First-principles data

With r2SCAN-D4//PBE0-D3(BJ), we obtain for the gas-phase reaction Ag(dmae) → Ag + dmae (dmae: 2-dimethylaminoethoxo) (remark: not checked against measurements) a bond dissociation enthalpy at 298 K of 184.2 kJ/mol. With ωB97M-V//PBE0-D3(BJ), we obtain for the gas-phase reaction W(C6H6)2 → W(C6H6) + C6H6 (remark: not checked against measurements; a ground state's spin is unsure) a bond dissociation enthalpy at 298 K of 388.7 kJ/mol, a Gibbs energy of reaction at 298 K and 1 bar of 330 kJ/mol, a Gibbs energy of reaction at 500 K and 1 bar of 290 kJ/mol and a Gibbs energy of reaction at 700 K and 1 bar of 251 kJ/mol. Calculations on the gas-phase reaction In(allyl)Cl2 → InCl2 + allyl with PBE0-D3(BJ) (remark: not checked against measurements) yield a bond dissociation enthalpy at 298 K of 181.5 kJ/mol and a reaction entropy at 298 K and 1 bar of 157 J/(mol K). With ωB97M-V//PBE0-D3(BJ), we obtain for the gas-phase reaction CF3Cl → CF2Cl + F a bond dissociation enthalpy at 298 K of 514.9 kJ/mol, a Gibbs energy of reaction at 298 K and 1 bar of 467 kJ/mol, a Gibbs energy of reaction at 500 K and 1 bar of 435 kJ/mol and a Gibbs energy of reaction at 700 K and 1 bar of 402 kJ/mol. With PBE0-D3(BJ), we obtain for the gas-phase reaction V(vinyl)4 → V(vinyl)3 + vinyl (remark: not checked against measurements) a bond dissociation enthalpy at 298 K of 207.9 kJ/mol and a reaction entropy at 298 K and 1 bar of 168 J/(mol K). With PBE0-D3(BJ), we obtain for the gas-phase reaction Pd(iPr-amd)2 → Pd(iPr-amd) + iPr-amd (iPr-amd: N,N'-diisopropylacetamidinato) (remark: not checked against measurements) a bond dissociation enthalpy at 298 K of 310.4 kJ/mol and a reaction entropy at 298 K and 1 bar of 243 J/(mol K). With ωB97M(2)//PBE0-D3(BJ), we obtain for the gas-phase reaction MoCpH(CO)3 → MoH(CO)3 + Cp (remark: not checked against measurements; far from the other functionals) a bond dissociation enthalpy at 298 K of 533.1 kJ/mol. Calculations on the gas-phase reaction BCl2(OH) → BCl(OH) + Cl with ωB97M(2)//PBE0-D3(BJ) (remark: not checked against measurements) yield a bond dissociation enthalpy at 298 K of 503.1 kJ/mol. Calculations on the gas-phase reaction WOCl4(AsH3) → WOCl4 + AsH3 with r2SCAN-D4//PBE0-D3(BJ) (remark: this method missed its lab check) yield a bond dissociation enthalpy at 298 K of 26.2 kJ/mol. Calculations on the gas-phase reaction TaCl5(NH2Me) → TaCl5 + MeNH2 with CCSD(T)//PBE0-D3(BJ) (remark: not checked against measurements) yield a bond dissociation enthalpy at 298 K of 132.5 kJ/mol. With ωB97M(2)//PBE0-D3(BJ), we obtain for the gas-phase reaction Zr(MeCp)2Me(OMe) → Zr(MeCp)2Me + OMe (remark: not checked against measurements) a bond dissociation enthalpy at 298 K of 430.5 kJ/mol. Calculations on the gas-phase reaction Cu(hfac) → Cu + hfac (hfac: hexafluoroacetylacetonato) with ωB97M-V//PBE0-D3(BJ) in PySCF (remark: not checked against measurements) yield a bond dissociation enthalpy at 298 K of 369.4 kJ/mol. Calculations on the gas-phase reaction Ti(OMe)3(OEt) → Ti(OMe)3 + OEt with PBE0-D3(BJ) (remark: not checked against measurements) yield a bond dissociation enthalpy at 298 K of 372.1 kJ/mol and a reaction entropy at 298 K and 1 bar of 217 J/(mol K). With r2SCAN-D4//PBE0-D3(BJ), we obtain for the gas-phase reaction ScCl3(thf) → ScCl3 + THF (thf: tetrahydrofuran) (remark: not checked against measurements) a bond dissociation enthalpy at 298 K of 156.9 kJ/mol. Calculations on the gas-phase reaction HfCpEt3 → HfCpEt2 + Et with PBE0-D3(BJ) (remark: not checked against measurements) yield a bond dissociation enthalpy at 298 K of 293.3 kJ/mol and a reaction entropy at 298 K and 1 bar of 188 J/(mol K). Calculations on the gas-phase reaction Ca(OiPr)2 → Ca(OiPr) + OiPr with ωB97M(2)//PBE0-D3(BJ) (remark: not checked against measurements) yield a bond dissociation enthalpy at 298 K of 398.0 kJ/mol. Calculations on the gas-phase reaction Hf(NMe2)3 → Hf(NMe2)2 + NMe2 with CCSD(T)//PBE0-D3(BJ) (remark: not checked against measurements) yield a bond dissociation enthalpy at 298 K of 352.0 kJ/mol. With CCSD(T)//PBE0-D3(BJ), we obtain for the gas-phase reaction TiMeCl3 → TiCl3 + Me a bond dissociation enthalpy at 298 K of 226.5 kJ/mol. With PBE0-D3(BJ), we obtain for the gas-phase reaction AlCl2(acac) → AlCl2 + acac (acac: acetylacetonato) (remark: not checked against measurements) a bond dissociation enthalpy at 298 K of 569.2 kJ/mol and a reaction entropy at 298 K and 1 bar of 216 J/(mol K). Calculations on the gas-phase reaction SnH3(NCO) → SnH3 + NCO with r2SCAN-D4//PBE0-D3(BJ) (remark: not checked against measurements) yield a bond dissociation enthalpy at 298 K of 362.7 kJ/mol. With ωB97M(2)//PBE0-D3(BJ), we obtain for the gas-phase reaction WOF4(CO) → WOF4 + CO (remark: this method missed its lab check) a bond dissociation enthalpy at 298 K of 34.6 kJ/mol. Calculations on the gas-phase reaction ZrCpH3 → ZrCpH2 + H with ωB97M-V//PBE0-D3(BJ) (remark: not checked against measurements) yield a bond dissociation enthalpy at 298 K of 307.3 kJ/mol, a Gibbs energy of reaction at 298 K and 1 bar of 274 kJ/mol, a Gibbs energy of reaction at 500 K and 1 bar of 251 kJ/mol and a Gibbs energy of reaction at 700 K and 1 bar of 228 kJ/mol. Calculations on the gas-phase reaction Fe(dmae)2 → Fe(dmae) + dmae (dmae: 2-dimethylaminoethoxo) with ωB97M(2)//PBE0-D3(BJ) (remark: not checked against measurements; the functionals disagree widely; a ground state's spin is unsure) yield a bond dissociation enthalpy at 298 K of 462.9 kJ/mol. With CCSD(T)//PBE0-D3(BJ), we obtain for the gas-phase reaction MgCl(OiPr) → MgCl + OiPr (remark: not checked against measurements) a bond dissociation enthalpy at 298 K of 408.0 kJ/mol.